DFT results

CaCl₂I [P2/m, monoclinic] by r2SCAN+rVV10 → density 2.90 g/cc, atomisation energy per atom 3.59 eV per atom
CaZn₃ [P6₃/mmc, hexagonal] by r²SCAN → density 4.95 g/cc, E_hull (compound itself excluded from the hull) 91 meV per atom, atomisation energy per atom 1.83 eV per atom, DOS at EF 0.41 per eV per atom
LuBO3 [R3] by r²SCAN → density 6.33 g/cc, E_hull (compound itself excluded from the hull) 77 meV per atom, atomisation energy per atom 7.06 eV per atom; vs measured: LuBO3 (phase not stated): density = 6.9 g/cm³
Cu₂SiTe₃ [Cc, monoclinic] by r²SCAN → density 5.73 g/cc, E_hull (compound itself excluded from the hull) 19 meV per atom, atomisation energy per atom 3.32 eV per atom; vs measured: Cu2SiTe3 (cubic or tetragonal): density = 5.47 g/cm³ (300 K)
ZnIn2Se4 [I-4] by r2SCAN+rVV10 → density 5.41 g/cc, E_hull (compound itself excluded from the hull) -19 meV per atom, atomisation energy per atom 3.28 eV per atom; vs measured: density = 5.36 g/cm³ (tetragonal, directly measured, not X-ray)
N₂PRb [Fd3̄m, cubic] by r²SCAN → density 4.58 g/cc, E_hull (compound itself excluded from the hull) 27 meV per atom, atomisation energy per atom 4.06 eV per atom
Ge₂SeTe [P2₁/m, monoclinic] by r2SCAN+rVV10 → density 5.60 g/cc, E_hull (compound itself excluded from the hull) 58 meV per atom, atomisation energy per atom 3.43 eV per atom
Pd3Be [I-42m] by r²SCAN → density 10.41 g/cc, E_hull (compound itself excluded from the hull) 16 meV per atom, atomisation energy per atom 4.39 eV per atom, DOS at EF 0.34 per eV per atom
As₂KRu₂ [I4/mmm, tetragonal] by r2SCAN+rVV10 → density 6.18 g/cc, E_hull (compound itself excluded from the hull) -52 meV per atom, atomisation energy per atom 4.55 eV per atom, DOS at EF 0.48 per eV per atom
HfNI [R-3m] by r2SCAN+D4 → density 8.46 g/cc, E_hull (compound itself excluded from the hull) 53 meV per atom
Rb2GeCl6 [Fm-3m] by r2SCAN+rVV10 → density 3.20 g/cc, E_hull (compound itself excluded from the hull) -52 meV per atom, atomisation energy per atom 3.22 eV per atom
scandium monosulfide (ScS) [P6̄m2, hexagonal] by r²SCAN → density 3.51 g/cc, E_hull (compound itself excluded from the hull) 109 meV per atom, atomisation energy per atom 5.51 eV per atom, DOS at EF 0.28 per eV per atom; vs measured: ScS (Fm-3m): density = 3.59 g/cm³ (pycnometry)